Simulation summary

Calculations on Au1 Bi1 Se2 in P3m1 (at a pressure of 4 GPa) with DFT (PBEsol) yield a density of states within about 0.2 eV of the Fermi level of 0.351 states/eV per atom.

With AM05, we obtain for Ga1 N2 Sn1 in R-3m (at a pressure of 7.5 GPa) a density of states within about 0.2 eV of the Fermi level of 0.215 states/eV per atom and a mean Fermi velocity of 8.532 10⁵ m/s.

Calculations on Fe1 Mn1 Pt6 in P4/mmm with DFT (PBEsol) yield a density of states within about 0.2 eV of the Fermi level of 0.823 states/eV per atom, a spin polarisation near the Fermi level of -6.58 % and a largest spin moment on one atom of 3.717 μB.

With DFT (PBE), we obtain for C1 Ge5 Pb2 in P3m1 (fixed Sn2Ge5C cell) a density of states within about 0.2 eV of the Fermi level of 0.293 states/eV per atom.

Calculations on CoPd2NiGe4 in Pm (at 12 GPa) with r2SCAN meta-GGA yield a density of states within about 0.2 eV of the Fermi level of 0.262 states/eV per atom.

Calculations on Na5 Ni1 O2 S1 in P4/mmm with DFT (PBEsol) yield a density of states within about 0.2 eV of the Fermi level of 0.613 states/eV per atom, a spin polarisation near the Fermi level of -100 % and a largest spin moment on one atom of 0.789 μB.

Calculations on HfTiSi2 in P21/m (-1.6% uniaxial strain along [001]) with DFT (PBEsol) yield a density of states within about 0.2 eV of the Fermi level of 0.265 states/eV per atom, an energy relative to the unstrained cell of 2.266 meV/atom and a uniaxial stress, positive in tension of -2.919 GPa.

With DFT (PBE), we obtain for C2 Cr1 Nb1 in P-6m2 a density of states within about 0.2 eV of the Fermi level of 0.585 states/eV per atom and a mean Fermi velocity of 2.971 10⁵ m/s.